| crystal | space group | system | theory | remark | result |
|---|---|---|---|---|---|
| zircon (ZrSiO₄) | - | missing silicon atom, net spin moment: 1 μB for charge -1, 0 μB for charge -2, metastable defect configuration for charge -2 | r2SCAN + one-dimensional multiphonon theory with HSE06 coupling | one charge is never the lowest (negative U); one vibration describes it poorly; other routes probably dominate; such values missed their lab check badly, and real capture can be far faster | σp(T = 300 K) for direct multiphonon capture of a hole at a defect of charge -2 2.1e-17 cm² |
| wurtzite ZnO | P63mc | Au on Zn's site, net spin 0 μB at charge +1 and 1 μB at charge 0 | HSE06 + one-dimensional multiphonon theory | a lower electronic state was found; one vibration describes it poorly; near or past the s-wave limit, so it only shows fast capture; such values missed their lab check badly, and real capture can be far faster | σp(T = 300 K) for direct multiphonon capture of a hole at a defect of charge 0 3.1e-14 cm²; σp(T = 150 K) for direct multiphonon capture of a hole at a defect of charge 0 4.7e-14 cm²; σp(T = 450 K) for direct multiphonon capture of a hole at a defect of charge 0 2.2e-14 cm²; direct multiphonon rate coefficient for hole capture at T = 300 K into the defect with initial charge q = 0 2.7e-07 cm³/s; local Arrhenius activation energy of the cross-section for capturing a hole at charge 0, near 300 K -0.02 eV |
| monoclinic HfO2 | P21/c | Mg on Hf's site next to Ti on Hf's site, net spin 0 μB at charge 0 and 1 μB at charge -1, in a metastable form at charge -1 | HISS + one-dimensional multiphonon theory with HSE06 coupling | one charge is never the lowest (negative U); such values missed their lab check badly, and real capture can be far faster | direct multiphonon-emission cross section for conduction-band electron capture at 300 K, q = 0 8.6e-19 cm² |
| 4H-silicon carbide | - | carbon-site aluminum, C(h) site, total magnetization 2 μ_B (q = +1) and 1 μ_B (q = 0) | HISS + one-dimensional multiphonon theory with HSE06 coupling | the same atoms are lower as another defect; the spin is unsure; the carrier changes its orbital on the way; from an extrapolated curve; other routes probably dominate; such values missed their lab check badly, and real capture can be far faster | direct multiphonon-emission cross section for conduction-band electron capture at 300 K, q = +1 3.3e-24 cm²; σp(T = 300 K) for direct multiphonon capture of a hole at a defect of charge 0 1e-19 cm² |
| hexagonal gallium(III) nitride | - | arsenic–vacancy complex (As_N–v_N), net spin moment: 0 μB for charge +3, 1 μB for charge +2, metastable defect configuration for charge +2 | DD-r2SCAN + one-dimensional multiphonon theory with HSE06 coupling | one charge is never the lowest (negative U); from an extrapolated curve; other routes probably dominate; such values missed their lab check badly, and real capture can be far faster | direct multiphonon-emission cross section for conduction-band electron capture at 300 K, q = +3 4.8e-24 cm² |
| HZO | Pc | oxygen self-interstitial, overall spin moment 0 μB when the defect charge is 0, 1 μB when it is -1 | HSE06 + one-dimensional multiphonon theory | a lower electronic state was found; one charge is never the lowest (negative U); from an extrapolated curve; such values missed their lab check badly, and real capture can be far faster | direct multiphonon-emission cross section for conduction-band electron capture at 300 K, q = 0 1.1e-17 cm²; direct multiphonon-emission cross section for conduction-band electron capture at 150 K, q = 0 7.3e-18 cm²; direct multiphonon-emission cross section for conduction-band electron capture at 450 K, q = 0 1.8e-17 cm²; direct multiphonon rate coefficient for electron capture at T = 300 K into the defect with initial charge q = 0 9.9e-11 cm³/s; activation energy of the electron capture cross-section near 300 K, charge state 0 0.03 eV |
| cubic diamond (carbon) | - | selenium substitutional, overall spin moment 1 μB when the defect charge is +1, 0 μB when it is 0 | HISS + one-dimensional multiphonon theory with HSE06 coupling | from an extrapolated curve; other routes probably dominate; such values missed their lab check badly, and real capture can be far faster | direct multiphonon-emission cross section for conduction-band electron capture at 300 K, q = +1 3.9e-21 cm² |
| bixbyite indium(III) oxide | - | indium-site rhodium, In site type: 6 × O at mean 2.18 Å, spin polarization 2 μB at q = +2 and 1 μB at q = +1 | HISS + one-dimensional multiphonon theory with HSE06 coupling | the carrier changes its orbital on the way; the host also self-traps holes; from an extrapolated curve; the repulsion is overstated; such values missed their lab check badly, and real capture can be far faster | σp(T = 300 K) for direct multiphonon capture of a hole at a defect of charge +1 1.2e-21 cm² |